DFT (r2SCAN) gives the magnesium–copper complex (Mg_Si–Cu_i) in low quartz (SiO2) (charge state -1) a mean Bader charge on 2 O atoms at 1.4 Å from the defect centre of -1.54 e, a Bader charge of one O atom 2.7 Å from the defect center of -1.60 e, a Bader charge of one Si atom 2.7 Å from the defect center of 3.24 e, a Bader charge of one Si atom 2.8 Å from the defect center of 3.24 e, a Bader charge of one O atom 2.9 Å from the defect center of -1.60 e and a Bader charge of one O atom 3.2 Å from the defect center of -1.64 e.
r2SCAN on r2SCAN+rVV10 geometries gives a surface O atom (bonded to H and Hf, and to Sn of the adsorbate; level with the adsorbate-free surface's top heavy atom; one of 2 alike) beside reacted Sn(NMe2)4 (turned into C8H25N4Sn (with H from the slab, on Hf and O)) on hydroxylated monoclinic HfO2(-111), with 2.3 terminal OH, 2.3 bridging OH and 2.3 H2O per nm² (coverage 0.76 per nm²) (remark: other products may be lower) a Bader atomic charge q(O) in the electronic ground state of -1.30 e, a Bader charge on O in the core-hole state, including the charge of the hole of -1.00 e and a difference between the highest and lowest initial-state O 1s shifts of like atoms of 0.18 eV.